| Compound | Symmetry | System | Method | Remark | Result |
|---|---|---|---|---|---|
| TiSi2 | Cmcm | Pd on Ti's site, rich limits set by the pure elements or spontaneous vacancies, ignoring other compounds | PBEsol on r2SCAN geometries | not checked against measurements | solution energy (Ti-rich, Pd from bulk Pd) 2.61 eV; solution energy (Si-rich, Pd from bulk Pd) 0.59 eV |
| extra Mg in BPSG doped at 3 B and 2 P per 14 Si | - | q = 0, average of the lowest-energy sites of the cells | r²SCAN | not checked against measurements; the glass is a bond-switching model | solution energy (against bulk Mg) -1.77 eV; solution energy (against a free Mg atom) -3.48 eV |
| ZrB2 | P6/mmm | Zn on B's site, rich limits set by the pure elements or spontaneous vacancies, ignoring other compounds | optB86b-vdW on r2SCAN geometries | not checked against measurements; may not be converged with the cell's size | solution energy (Zr-rich, Zn from bulk Zn) 1.32 eV; solution energy (B-rich, Zn from bulk Zn) 2.90 eV |
| excess Nb atom in non-crystalline Ir45Ta55 | - | optimized from starting points in the largest free-volume pockets, avg. over sites | r²SCAN | not checked against measurements; a learned potential made the glass | solution energy (against bulk Nb) 0.48 eV; solution energy at the easiest hop's saddle (against bulk Nb) 2.39 eV |